Calculated properties

1. C16H14Br2S2 in P1: r2SCAN+rVV10 conduction-band density-of-states effective mass 3.6 mₑ, effective density of states in the conduction band at 300 K 1.7e+20 cm^-3, CB1–CB2 separation 0.03 eV, m_h* 3.7 mₑ, hole DOS effective mass 5.8 mₑ, valence band effective density of states N_v at 300 K 3.5e+20 cm^-3
2. SrAuGe in P-6m2: r²SCAN dip position in the reflection spectrum 580 nm, R at the reflectance dip 46 %
3. Cs3ZnF5 in I4/mcm: r2SCAN shifted to the HSE06 gap photon energy at which the direct absorption coefficient reaches 1 μm⁻¹ 7.33 eV, calculated absorption onset energy minus bandgap 0.84 eV, photon energy at which the direct absorption coefficient reaches 10 μm⁻¹ 8.35 eV, linear absorption coefficient (direct transitions, 589 nm) 0.00 per μm, ideal solar cell efficiency for a 0.5 μm thick absorber with direct absorption only 0.0 %
4. Ba3In2Sb4 in C2/m, no. 12: r2SCAN+rVV10 interband contribution to ε_2 at 3 eV 13, interband contribution to ε_2 at 5 eV 8.2
5. PdAg in Pmmn: r²SCAN avg. Im ε_inter for λ from 800 to 2500 nm 25
6. Ba3Ag2Al4 in C2/m, no. 12: r²SCAN ρλ figure of merit along the worst transport axis 49.8 ×10⁻¹⁶ Ω m²
7. La2InGa2 in P4/mbm, no. 127: r²SCAN volume 27 Å³ per atom
8. K2Bi2O5 in P1, no. 1: r²SCAN effective mass of holes at 17° to the ac-plane normal 5.7 mₑ, hole eff. mass (19° from [11−1]) 8.7 mₑ, hole effective mass at 5° from the c axis 20 mₑ